DFT results

1. one adsorbed Cu atom at a B-type step (triangular microfacet) of Cu(111) with an alternating Cu–In step edge: RPBE (remark: the same calculation in r2SCAN+rVV10 missed its lab check on metal adatoms; the adatom is metastable, as it's lower once it enters or rearranges the surface; the added element's arrangement is assumed) E_ads(step foot) relative to the gas-phase atom (negative = exothermic) -2.774 eV